Calculated properties

HSE run on monoclinic hafnium oxide in #14, La-on-Hf substitution adjacent to an In-on-Hf substitution (La_Hf–In_Hf), charge -1, spin 1/2, about C1 symmetry, nucleus: Hf with 7 O at 2.03 to 2.31 Å, 2.16 Å from the atom with the most spin (remark: this charge is never the stable one; the isotropic part lacks core polarization) finished: A_iso(¹⁷⁷Hf) = -2.26 MHz, ¹⁷⁷Hf anisotropic hyperfine parameter b (A∥ = a + 2b) = 1.83 MHz